First-principles data

Crystal & Symmetry & Theory & Formation energy from the elements [eV atom⁻¹] \\
\hline
Sr3Pt2Si4 & C2/m & r2SCAN & -0.89 \\
Ta12O29(AsO4) & C2 & r2SCAN & -2.91 \\
PaNpO4 & R-3m & r2SCAN & -3.87 \\
Rb2CaV2O7 & P21/c & r2SCAN & -2.74 \\